Simulation summary

Calculations on H3O⁺-assisted hydrolysis of Ga(OH)2(H2O)–NHGa(OH)2(H2O) (a cluster mimicking GaN) at the Ga–N bond in water (3 additional explicit water molecules, 1 M etchant, hydrolysis) with r2SCAN-D4/SMD//B3LYP-D4 (remark: this method missed its lab check; includes the metal's uptake of water; the metal may hold too few waters; forms with a further bridge, which can be much lower, were left out) yield a G_rel of the reactant complex (RC) at 25 °C, with the infinitely separated reactants set to zero of -31.2 kJ/mol, a transition-state Gibbs energy with respect to the separated reactants (Ga–N scission, 25 °C) of 33.1 kJ/mol and a free energy of the product complex with respect to the isolated reactants at 25 °C of -53.4 kJ/mol.

With r2SCAN-D4/SMD//B3LYP-D4, we obtain for Si–H bond cleavage in the silicon cluster model Si(SiH3)(OH)2-H by HF2⁻ in aqueous solution (3 additional explicit H₂O, etchant at 1 mol L⁻¹, associative reaction path) (remark: this method missed its lab check) a G_rel of the reactant complex (RC) at 25 °C, with the infinitely separated reactants set to zero of -0.7 kJ/mol, a ΔG_TS1 relative to the sum of the isolated reactants (Si–F bond making, T = 25 °C) of 42.1 kJ/mol, a relative Gibbs energy of the intermediate adduct (25 °C, separated reactants taken as zero) of 21.0 kJ/mol, a G_rel of the second TS (Si–H bond rupture with H transfer, 25 °C, zero at the isolated reactants) of 27.9 kJ/mol and a free energy of the product complex with respect to the isolated reactants at 25 °C of -97.5 kJ/mol.

With LC-ωPBE-D3(BJ)/SMD//B3LYP-D4, we obtain for the aqueous cleavage of the Si-H bond of Si(GeH3)(SiH3)2-H (a cluster model of SiGe) by water (3 further explicit waters, in pure water, associative path) (remark: this method missed its lab check) a G_rel of the reactant complex (RC) at 25 °C, with the infinitely separated reactants set to zero of 22.2 kJ/mol, a relative Gibbs energy of the intermediate adduct (25 °C, separated reactants taken as zero) of 127.1 kJ/mol, a G_rel of TS2 (Si-H scission, 2 H transfers, T = 25 °C, isolated reactants as zero) of 143.3 kJ/mol and a free energy of the product complex with respect to the isolated reactants at 25 °C of -20.3 kJ/mol.

Calculations on the aqueous cleavage of the Si-N bond of Si(NHSiH3)2F-NHSiH3 (a cluster model of silicon nitride) by NH3 (3 further explicit waters, etchant at 1 mol/L, associative path) with ωB97M-V/C-PCM//B3LYP-D4 (remark: this method missed its lab check) yield a G_rel of the reactant complex (RC) at 25 °C, with the infinitely separated reactants set to zero of 29.9 kJ/mol, an activation free energy ΔG‡ from the isolated reactants to TS1 at 25 °C (H transfer with formation of the Si-O bond) of 64.6 kJ/mol, a free-energy difference at 25 °C (first intermediate, an adduct, minus separated reactants) of 29.5 kJ/mol, a TS2 free energy referenced to the free reactants (H-transfer step, T = 25 °C) of 45.8 kJ/mol, a ΔG of the second intermediate vs. separated reactants (adduct, 25 °C) of 15.1 kJ/mol and a relative Gibbs energy of the third transition state (Si-N bond formation, 25 °C, separated reactants = 0) of 79.2 kJ/mol.

Calculations on the aqueous cleavage of the Si-O bond of Si(CH3)3-OSiH3 (a cluster model of a low-k organosilicate) by H3PO4 (3 further explicit waters, etchant at 1 mol/L, direct path with no adduct) with LC-ωPBE-D3(BJ)/SMD//B3LYP-D4 (remark: this method missed its lab check) yield a G_rel of the reactant complex (RC) at 25 °C, with the infinitely separated reactants set to zero of 24.9 kJ/mol, a relative free energy of the TS (Si-O formation, Si-O cleavage and 3 H transfers, separated reactants = 0, 25 °C) of 104.4 kJ/mol and a free energy of the product complex with respect to the isolated reactants at 25 °C of 10.7 kJ/mol.

Calculations on the aqueous cleavage of the Si-O bond of Si(CH3)3-OSi(OH)3 (a cluster model of a silylated oxide or low-k film) by HF (3 additional explicit H₂O, etchant at 1 mol L⁻¹, associative reaction path) with LC-ωPBE-D3(BJ)/SMD//B3LYP-D4 (remark: this method missed its lab check) yield a G_rel of the reactant complex (RC) at 25 °C, with the infinitely separated reactants set to zero of 22.8 kJ/mol, a relative Gibbs energy of the intermediate adduct (25 °C, separated reactants taken as zero) of 119.9 kJ/mol and a free energy of the product complex with respect to the isolated reactants at 25 °C of 21.2 kJ/mol.

With ωB97M-V/SMD//B3LYP-D4, we obtain for Si-O bond breaking by HF2⁻ in the water-solvated Si(CH3)(OH)2-OSiH3 cluster model of a low-permittivity organosilicate (3 additional explicit H₂O, etchant at 1 mol L⁻¹, associative reaction path) (remark: this method missed its lab check) a G_rel of the reactant complex (RC) at 25 °C, with the infinitely separated reactants set to zero of 12.5 kJ/mol, an activation free energy ΔG‡ from the isolated reactants to TS1 at 25 °C (H transfer with formation of the Si-F bond) of 57.8 kJ/mol, a relative Gibbs energy of the intermediate adduct (25 °C, separated reactants taken as zero) of 44.2 kJ/mol, a ΔG(TS2, Si–O cleavage + H transfer) vs. separated reactants at 25 °C of 50.4 kJ/mol and a free energy of the product complex with respect to the isolated reactants at 25 °C of 8.9 kJ/mol.

With r2SCAN-D4/SMD//B3LYP-D4, we obtain for the combined attack of HF(aq) and H3O⁺(aq) that cleaves the Si–N bond in silicon nitride modeled as the cluster Si(OH)3-NHSiH3 (3 additional explicit water molecules, 1 M preassociated etchant, associative pathway) (remark: this method missed its lab check) a G_rel of the reactant complex (RC) at 25 °C, with the infinitely separated reactants set to zero of 12.1 kJ/mol, an activation free energy ΔG‡ from the isolated reactants to TS1 at 25 °C (H transfer with formation of the Si-F bond) of 27.3 kJ/mol, a relative Gibbs energy of the intermediate adduct (25 °C, separated reactants taken as zero) of -18.1 kJ/mol, a free energy of the second transition state (Si–N bond breaking) relative to the isolated reactants at 25 °C of -5.2 kJ/mol and a free energy of the product complex with respect to the isolated reactants at 25 °C of -62.6 kJ/mol.

Calculations on the aqueous Hf(OH)3-OHf(OH)3 + H2SO4 reaction (Hf–O cleavage, HfO2 cluster model) (1 M pre-complexed etchant, +3 explicit H2O, new metal-ligand bond forms first) with ωB97M-V/C-PCM//B3LYP-D4 (remark: this method missed its lab check; includes the metal's uptake of water; the metal may hold too few waters; forms with a further bridge, which can be much lower, were left out) yield a G_rel of the reactant complex (RC) at 25 °C, with the infinitely separated reactants set to zero of -169.0 kJ/mol, a ΔG_TS1 relative to the sum of the isolated reactants (Hf–O bond making, T = 25 °C) of -148.0 kJ/mol, a free-energy difference at 25 °C (first intermediate, with the bond intact and a non-water entering group attached to the metal, minus separated reactants) of -233.7 kJ/mol, a G_rel of intermediate 2 after coordination of a new non-water ligand to the metal and before bond cleavage (25 °C, reference: separated reactants) of -153.2 kJ/mol, a Gibbs free energy of TS3 (Hf-O bond cleavage) relative to the separated reactants at 25 °C of -150.1 kJ/mol and a free energy of the product complex with respect to the isolated reactants at 25 °C of -213.8 kJ/mol.

Calculations on the aqueous cleavage of the Si-Si bond of Si(OSiH3)(SiH3)(OH)-SiH3 (a cluster model of silicon with oxygen) by OH⁻ (3 additional explicit H₂O, etchant at 1 mol L⁻¹, associative reaction path) with PBE0-D3(BJ)/SMD//B3LYP-D4 (remark: this method missed its lab check) yield a G_rel of the reactant complex (RC) at 25 °C, with the infinitely separated reactants set to zero of -20.1 kJ/mol, an activation free energy ΔG‡ from the isolated reactants to TS1 at 25 °C (H transfer with formation of the Si-O bond) of 33.5 kJ/mol, a free-energy difference at 25 °C (first intermediate, an adduct, minus separated reactants) of 8.7 kJ/mol, a Gibbs free energy of TS2 (Si–Si bond cleavage) relative to the separated reactants at 25 °C of 10.2 kJ/mol, a ΔG(IM2) relative to isolated reactants (bond cleaved, new group on central atom, T = 25 °C) of -16.2 kJ/mol and a Gibbs energy ΔG of transition state 3 (hydrogen transfer step) with respect to infinitely separated reactants at 25 °C of -14.4 kJ/mol.

With LC-ωPBE-D3(BJ)/SMD//B3LYP-D4, we obtain for aqueous Si-Ge scission with HF2⁻ as the etching species (Si(GeH3)(OH)2-GeH3 cluster for SiGe) (3 additional explicit H₂O, etchant at 1 mol L⁻¹, associative reaction path) (remark: this method missed its lab check) a G_rel of the reactant complex (RC) at 25 °C, with the infinitely separated reactants set to zero of 20.4 kJ/mol, a ΔG_TS1 relative to the sum of the isolated reactants (Si–F bond making, T = 25 °C) of 57.0 kJ/mol, a free-energy difference at 25 °C (first intermediate, an adduct, minus separated reactants) of 41.9 kJ/mol, a free energy of the second transition state (Si–Ge bond breaking) relative to the isolated reactants at 25 °C of 61.2 kJ/mol, a ΔG(IM2) relative to isolated reactants (bond cleaved, new group on central atom, T = 25 °C) of 43.2 kJ/mol and a Gibbs energy ΔG of transition state 3 (hydrogen transfer step) with respect to infinitely separated reactants at 25 °C of 51.7 kJ/mol.

Calculations on the aqueous cleavage of the Si-N bond of SiF3-N(SiH3)2 (a cluster model of silicon nitride) by HF2⁻ with NH4⁺ (3 further explicit waters, etchant at 1 mol/L, its parts already together, associative path) with ωB97M-V/C-PCM//B3LYP-D4 (remark: this method missed its lab check) yield a G_rel of the reactant complex (RC) at 25 °C, with the infinitely separated reactants set to zero of 34.2 kJ/mol, a free-energy difference at 25 °C (first intermediate, an adduct, minus separated reactants) of -15.5 kJ/mol, a Gibbs free energy ΔG at 25 °C of the second transition state, in which the Si–F bond forms and hydrogen is transferred, referenced to infinitely separated reactants of 15.1 kJ/mol, a ΔG of the second intermediate vs. separated reactants (adduct, 25 °C) of 9.6 kJ/mol, a TS3 Gibbs energy vs. free reactants (2 H transfers, 25 °C) of 12.6 kJ/mol and a free energy of adduct intermediate IM3 with respect to the isolated reactants at 25 °C of -58.1 kJ/mol.

With ωB97M-V/C-PCM//B3LYP-D4, we obtain for aqueous Si-Ge scission with OH⁻ as the etching species (Si(SiH3)2(OH)-GeH3 cluster for SiGe) (3 more waters included explicitly, 1 mol dm⁻³ etchant, proceeds directly with no adduct) (remark: this method missed its lab check) a G_rel of the reactant complex (RC) at 25 °C, with the infinitely separated reactants set to zero of -20.2 kJ/mol, a Gibbs free energy change from the isolated reactants to the first transition state, where the silicon–oxygen bond forms and the silicon–germanium bond breaks, at 25 °C of 32.1 kJ/mol, a relative free energy of the post-cleavage intermediate carrying a new group on its center (25 °C, sum of isolated reactants set to zero) of -32.1 kJ/mol, a TS2 free energy referenced to the free reactants (H-transfer step, T = 25 °C) of -12.1 kJ/mol and a free energy of the product complex with respect to the isolated reactants at 25 °C of -82.1 kJ/mol.

With LC-ωPBE-D3(BJ)/SMD//B3LYP-D4, we obtain for the splitting of the SiHF-Si bond by OH⁻ at a (100)-type edge atom of a water-solvated ten-atom silicon cage with dangling bonds saturated by hydrogen (3 additional explicit H₂O, etchant at 1 mol L⁻¹, associative reaction path) (remark: this method missed its lab check) a G_rel of the reactant complex (RC) at 25 °C, with the infinitely separated reactants set to zero of 44.2 kJ/mol, a free-energy difference at 25 °C (first intermediate, an adduct, minus separated reactants) of -16.2 kJ/mol, a ΔG(IM2) relative to isolated reactants (bond cleaved, new group on central atom, T = 25 °C) of -0.8 kJ/mol, a Gibbs energy ΔG of transition state 3 (hydrogen transfer step) with respect to infinitely separated reactants at 25 °C of 7.8 kJ/mol and a free energy of the product complex with respect to the isolated reactants at 25 °C of -84.4 kJ/mol.

Calculations on the aqueous cleavage of the Si-H bond of Si(GeH3)(SiH3)2-H (a cluster model of SiGe) by OH⁻ (3 further explicit waters, etchant at 1 mol/L, associative path) with LC-ωPBE-D3(BJ)/SMD//B3LYP-D4 (remark: this method missed its lab check) yield a G_rel of the reactant complex (RC) at 25 °C, with the infinitely separated reactants set to zero of 32.2 kJ/mol, a ΔG_TS1 relative to the sum of the isolated reactants (Si–O bond making, T = 25 °C) of 62.0 kJ/mol, a relative Gibbs energy of the intermediate adduct (25 °C, separated reactants taken as zero) of 42.1 kJ/mol, a G_rel of the second TS (Si–H bond rupture with H transfer, 25 °C, zero at the isolated reactants) of 87.6 kJ/mol and a free energy of the product complex with respect to the isolated reactants at 25 °C of -46.2 kJ/mol.

Calculations on the aqueous cleavage of the Ga-N bond of [Ga(OH)3-NH2]⁻ (a cluster model of GaN in an alkali) by HF with H3O⁺ (1 M pre-complexed etchant, +3 explicit H2O, new metal-ligand bond forms first) with LC-ωPBE-D3(BJ)/SMD//B3LYP-D4 (remark: this method missed its lab check; includes the metal's uptake of water; the metal may hold too few waters) yield a G_rel of the reactant complex (RC) at 25 °C, with the infinitely separated reactants set to zero of -119.7 kJ/mol, a ΔG_TS1 relative to the sum of the isolated reactants (Ga–F bond making, T = 25 °C) of -105.5 kJ/mol, a ΔG of the intermediate vs. separated reactants (bond intact, new ligand other than H2O on the metal, 25 °C) of -137.3 kJ/mol, a free energy of the second transition state (Ga–N bond breaking) relative to the isolated reactants at 25 °C of -99.1 kJ/mol and a free energy of the product complex with respect to the isolated reactants at 25 °C of -140.2 kJ/mol.